TlHg2PuBr8 (space group P-1) / r2SCAN+rVV10 / exfoliation energy: 12.8 meV/Å² / exfoliation energy: 70 meV/atom / layer ionisation energy: 5.82 eV
baddeleyite-type HfO2, S_O, Wyckoff position 4e at (0.43, 0.17, 0.66) / r2SCAN with HSE06 band edges (remark: further charges may be stable) / zero phonon line (electron capture at charge +2): 3.42 eV / relaxation energy (electron capture at charge +2): 2.19 eV / mean phonon energy (electron capture at charge +2): 50 meV / lower bound on the Huang Rhys factor (electron capture at charge +2): 44.1 / classical barrier to nonradiative capture (electron capture at charge +2): 0.17 eV / emission peak if radiative (electron capture at charge +2): 1.23 eV
MnFeTe4 (space group P2/m) / r2SCAN+rVV10 / layer thickness between outermost nuclei: 3.16 Å / layer spacing in the crystal: 5.81 Å / shortest contact between layers: 3.62 Å
Y4N2Te2Se (space group C2/m), (2 0 -1) surface, terminated by half a layer of Se, with YTe beneath / r2SCAN meta-GGA / outer atoms move out from slab middle (Se): -0.07 Å
Bi4SiSe7 (space group P-3m1), Va_Bi, 2d position, fractional coordinates 1/3, 2/3, 0.15, growth conditions that best promote this defect / r2SCAN+rVV10 with HSE06 band edges (remark: further charges may be stable; By its imaginary polar vibration the perfect crystal would distort at 0 K, and these numbers are for the undistorted form) / formation energy with Fermi level in mid gap: 0.58 eV
InP, Va_In–Be_In complex / HSE06 hybrid DFT (remark: Be_In–v_In can rearrange into a lower defect) / metastable transition level above valence band (-1/-2): 0.75 eV / metastable transition level below conduction band (-1/-2): 0.60 eV / metastable transition level above valence band (-2/-3): 1.00 eV / metastable transition level below conduction band (-2/-3): 0.35 eV
defect chalcopyrite ZnGa2Te4 (space group I-4), Va_Ga, Wyckoff position 2b at (0, 0, 0.5), most favourable chemical potential limit for the defect / r2SCAN+rVV10 with HSE06 band edges / formation energy with Fermi level in mid gap: 1.38 eV
CuTiPSe5 (space group P-1), self-trapped hole (STH) / r2SCAN+rVV10 / trapping energy: 0.01 eV / level above valence band: 0.19 eV / distortion energy: 0.18 eV
Ba3CrO6 (space group Cmc21), neutral Cr vacancy, Cr-rich / r2SCAN meta-GGA / formation energy: 10.46 eV
orthorhombic LaLuO3, (1 0 0) surface, terminated by 2 O, with LaO beneath, from the bulk band edges / HSE06 hybrid DFT / ionization energy: 6.44 eV
SrCu2S2 (space group Pnma), (210) surface, ending in Cu over Cu and Sr, from the bulk band edges / HSE06 hybrid DFT / ionization energy: 4.54 eV
two-layer pseudowollastonite (CaSiO3) (space group C2/c), neutral Ca vacancy, site 4c at 0.25 0.25 0, Ca-rich / r2SCAN meta-GGA / formation energy: 11.62 eV
Ba2BiIrO6 (space group P-1), (100) surface, ending in half a plane of Bi over O / r2SCAN meta-GGA / moment within spheres of topmost atoms (Ir): 0.73 μB
Sr3GaN3 (space group P63/m), Sr on Ga's site / r2SCAN with HSE06 band edges / emission width at 300 K (hole capture at charge -1): 0.33 eV
BaBi2B4O10 (space group P21/c), Pb_Bi, Wyckoff position 4e at (0.27, 0.65, 0.63) / r2SCAN with HSE06 band edges / unpaired electrons (charge +1): 0.00 / unpaired electrons (charge 0): 1 / unpaired electrons (charge -1): 0.00
NaNdSe2 (space group R-3m), (10-11) surface, terminated by half a layer of Na, with Se beneath / r2SCAN+rVV10 (remark: 4f levels left out) / filled surface states above valence top: 0.16 eV / tensile surface stress averaged over directions: 0.0 N/m